Simulation summary

## monoclinic CdGePSb (Cc), P1 ordering, 67% unlike pairs
hybrid DFT (HSE06) results
calculated band gap: 0.75 eV

## tetragonal MgPbP2 (magnesium lead phosphide) (I-42d), under uniaxial strain of +2.4% in the [001] direction
r2SCANh results
calculated band gap: 1.16 eV

## rhombohedral GeN2Sn (R-3m)
DFT-PBEsol results
atomic volume: 13.6 A^3/atom

## tetragonal Mg-Ru-Cu compound Mg4RuCu3 (P4/mmm)
LAK results
average DOS within approximately ±0.2 eV of the Fermi level: 0.314 states/eV per atom